Simulation summary

- the reaction CH2OH* → HCHO* + H* on Si-terminated Mo3Si(110): harmonic transition-state theory on r2SCAN+rVV10//rev-vdW-DF2 (remark: the same calculation in rev-vdW-DF2 missed its lab check on barriers) log10(k<sub>f</sub>/s⁻¹) at 200 °C 5.2, log10(k<sub>f</sub>/s⁻¹) at 300 °C 6.6, log10(k<sub>f</sub>/s⁻¹) at 400 °C 7.5, log10 of the backward rate constant in site⁻¹ s⁻¹ at 300 °C and unit coverages 7.2
- HBr* dissociation to Br* and H* on the Al-terminated Al<sub>3</sub>Ta(110) surface: harmonic transition-state theory on r2SCAN+rVV10//rev-vdW-DF2 (remark: the same calculation in rev-vdW-DF2 missed its lab check on barriers) log10(k<sub>f</sub>/s⁻¹) at 200 °C 12.2, log10(k<sub>f</sub>/s⁻¹) at 300 °C 12.2, log10(k<sub>f</sub>/s⁻¹) at 400 °C 12.3, log10 of the reactive sticking coefficient at 300 °C -0.1
- surface reaction NH<sub>3</sub>* + F* → NH<sub>2</sub>* + HF* on the Si-terminated (111) surface of C54 TiSi<sub>2</sub>: harmonic transition-state theory on r2SCAN+rVV10//rev-vdW-DF2 (remark: the same calculation in rev-vdW-DF2 missed its lab check on barriers) 200 °C forward rate constant per site at unit coverages, log10(k/s⁻¹) 1.9, 300 °C forward rate constant per site at unit coverages, log10(k/s⁻¹) 3.7, 400 °C forward rate constant per site at unit coverages, log10(k/s⁻¹) 5.0, log10 of the backward rate constant in site⁻¹ s⁻¹ at 300 °C and unit coverages 9.8
- reaction cyclo[C(CHCH3)CHCHCHCHCH]* → cyclo[C(CHCH2)CHCHCHCHCH]* + H* on Ru(0001) precovered with 2.0 CN per nm², 1.02 nm² cell: harmonic transition-state theory on rev-vdW-DF2 (remark: this method missed its lab check on clean surfaces' barriers) log10(k<sub>f</sub>/s⁻¹) at 200 °C 6.7, log10(k<sub>f</sub>/s⁻¹) at 300 °C 7.8, log10(k<sub>f</sub>/s⁻¹) at 400 °C 8.6, log10 of the backward rate constant in site⁻¹ s⁻¹ at 300 °C and unit coverages 3.9
- reaction of adsorbed cyclo[CCCH(O)CHCHCH] with adsorbed O to adsorbed cyclo[CCCCH(O)CHCH] and OH on Mo(321): harmonic transition-state theory on r2SCAN+rVV10//rev-vdW-DF2 (remark: the same calculation in rev-vdW-DF2 missed its lab check on barriers) 200 °C forward rate constant per site at unit coverages, log10(k/s⁻¹) -6.9, 300 °C forward rate constant per site at unit coverages, log10(k/s⁻¹) -3.4, 400 °C forward rate constant per site at unit coverages, log10(k/s⁻¹) -1.0, log10 of the backward rate constant in site⁻¹ s⁻¹ at 300 °C and unit coverages 2.6
- the reaction Al(C2H5)F* → Al(C2H5)* + F* on Al-terminated γ-TiAl(110): harmonic transition-state theory on rev-vdW-DF2 (remark: this method missed its lab check on barriers) log10(k<sub>f</sub>/s⁻¹) at 200 °C 8.7, log10(k<sub>f</sub>/s⁻¹) at 300 °C 9.5, log10(k<sub>f</sub>/s⁻¹) at 400 °C 10.0, log10 of the backward rate constant in site⁻¹ s⁻¹ at 300 °C and unit coverages 11.7
- CH<sub>3</sub>NH<sub>2</sub>(a) → CH<sub>2</sub>NH<sub>2</sub>(a) + H(a) on CoAl(110)-Al/Co: harmonic transition-state theory on RPBE//rev-vdW-DF2 log10(k<sub>f</sub>/s⁻¹) at 200 °C 3.4, log10(k<sub>f</sub>/s⁻¹) at 300 °C 5.0, log10(k<sub>f</sub>/s⁻¹) at 400 °C 6.2, log10 of the backward rate constant in site⁻¹ s⁻¹ at 300 °C and unit coverages 5.1, log10 of the reactive sticking coefficient at 300 °C -8.2
- reaction Ir(EtCp)(cod)* → Ir(cyclo[C(CHCH3)CHCHCHCH])(cod)* + H* on Ir(111) precovered with 3.7 NH per nm², 1.61 nm² cell, cod: 1,5-cyclooctadiene: harmonic transition-state theory on r2SCAN+rVV10//rev-vdW-DF2 (remark: the same calculation in rev-vdW-DF2 missed its lab check on clean surfaces' barriers; the search may have missed a lower arrangement of the layer; may be too fast, as any rise to the separated fragments isn't counted) log10(k<sub>f</sub>/s⁻¹) at 200 °C 5.7, log10(k<sub>f</sub>/s⁻¹) at 300 °C 7.0, log10(k<sub>f</sub>/s⁻¹) at 400 °C 8.0
- cleavage of bromine from surface-bound SiBrCl<sub>2</sub>, with SiCl<sub>2</sub> and Br both staying adsorbed, on Mo<sub>5</sub>Si<sub>3</sub>(110) terminated by silicon: harmonic transition-state theory on r2SCAN+rVV10//rev-vdW-DF2 (remark: the same calculation in rev-vdW-DF2 missed its lab check on barriers) log10(k<sub>f</sub>/s⁻¹) at 200 °C 10.4, log10(k<sub>f</sub>/s⁻¹) at 300 °C 10.8, log10(k<sub>f</sub>/s⁻¹) at 400 °C 11.1, log10 of the backward rate constant in site⁻¹ s⁻¹ at 300 °C and unit coverages 1.3
- CCHCO* → CHC* + CO* on Rh(211): harmonic transition-state theory on r2SCAN+rVV10//rev-vdW-DF2 (remark: the same calculation in rev-vdW-DF2 missed its lab check on barriers; the slab's lower magnetic state isn't used) log10(k<sub>f</sub>/s⁻¹) at 200 °C 9.3, log10(k<sub>f</sub>/s⁻¹) at 300 °C 10.0, log10(k<sub>f</sub>/s⁻¹) at 400 °C 10.5, log10 of the backward rate constant in site⁻¹ s⁻¹ at 300 °C and unit coverages -1.3
- elementary step SiHN(CH<sub>3</sub>)<sub>2</sub>* → SiN(CH<sub>3</sub>)<sub>2</sub>* + H* on Si-terminated MoSi<sub>2</sub>(10-11) (hexagonal phase): harmonic transition-state theory on RPBE//rev-vdW-DF2 log10(k<sub>f</sub>/s⁻¹) at 200 °C 5.2, log10(k<sub>f</sub>/s⁻¹) at 300 °C 6.7, log10(k<sub>f</sub>/s⁻¹) at 400 °C 7.7, log10 of the backward rate constant in site⁻¹ s⁻¹ at 300 °C and unit coverages 0.5
- MoO(NH)(OH)Cl<sub>2</sub>* decomposition to MoO(NH)(OH)Cl* + Cl* over Mo/N-terminated β-Mo<sub>2</sub>N(001): harmonic transition-state theory on RPBE//rev-vdW-DF2 log10(k<sub>f</sub>/s⁻¹) at 200 °C 12.3, log10(k<sub>f</sub>/s⁻¹) at 300 °C 12.4, log10(k<sub>f</sub>/s⁻¹) at 400 °C 12.4, log10 of the backward rate constant in site⁻¹ s⁻¹ at 300 °C and unit coverages 6.2